Computed values

CdHg<sub>2</sub>Zn<sub>2</sub>Te<sub>5</sub> [Imm2, No. 44], +1.5% uniaxial deformation along [100] / r2SCAN / cell volume per atom 33 Å^3/atom
SiC3 [R3m], +0.75% biaxial strain in the (0001) plane / PBEsol / cell volume per atom 8 Å^3/atom